DFT results

ZrMo3Te8 (Pm), Br substituting for Te (site 3 of 8), 1 in 16
functional: LDA
mean density of states in a window of roughly ±0.4 eV centred on EF: 0.557 states/eV per atom

CO6Ti2 (C222)
functional: MACE-MPA-0 (machine-learned potential)
formation energy: -2.44 eV/atom

AlBNSb (P3m1), (11-20) face, film thickness 3.4 Å
functional: r²SCAN+rVV10
computed Eg (direct): 2.009 eV

lanthanum scandate (R-3c)
functional: GGA-PBEsol
mean electronic dielectric constant ε∞: 5.120

Al5As2P3 (Imm2), (100) face, film thickness 7.9 Å
functional: HSE06@PBE
VBM depth below vacuum: 6.05 eV

AlAsPt2Ti2 (Pmn2_1), Al_Ti^0 center (next to 2 Al, 3 As, 6 Pt and 4 Ti), periodic cell with 24 atoms
functional: GGA-PBE
remark: doubtful: the average over energy may be far from the value at the Fermi level itself, and can even change the other way
mean density of states in a window of roughly ±0.4 eV centred on EF: 0.569 states/eV per atom

elpasolite Cl6Cs2KSc (Fm-3m), (110) face, film thickness 15.7 Å
functional: GGA-PBE
VBM depth below vacuum: 6.52 eV

Mo3NbS8 (P-6m2), V_S^0 center (site 3 of 4), periodic cell with 36 atoms
functional: GFN1-xTB (tight binding)
remark: doubtful: it relaxed to a cell whose proportions differ from the given one's by over 8%
mean density of states in a window of roughly ±0.4 eV centred on EF: 0.287 states/eV per atom

cesium superoxide (I4/mmm), V_Cs^0 center, -2% biaxial strain in the (001) plane, 24-atom supercell
functional: AM05
mean density of states in a window of roughly ±0.4 eV centred on EF: 1.473 states/eV per atom

Br4PdPt, 2D sheet
functional: LDA
remark: doubtful
VBM depth below vacuum: 6.15 eV

GeO8SiSn2 (P-1)
functional: WC
mean atomic volume: 10.5 A^3/atom

K2LaNb4O12Sc (I4/mmm)
functional: GGA-PBE
mean density of states in a window of roughly ±0.4 eV centred on EF: 0.415 states/eV per atom

C2CaCdO6 (R-3)
functional: MACE-MPA-0 (machine-learned potential)
mean atomic volume: 12.4 A^3/atom

Cd2MgTe3 (Imm2), (010) face, film thickness 20.6 Å
functional: r²SCAN+rVV10
VBM depth below vacuum: 5.82 eV

AlAs3In2 (P3m1), (11-20) face, film thickness 6.4 Å
functional: PBE+D3(BJ)
computed Eg (direct): 0.766 eV

B2NbTi (Amm2), Ta_Ti center, site fraction 1/7
functional: MACE-MPA-0 (machine-learned potential)
substitutional energy: 0.08 eV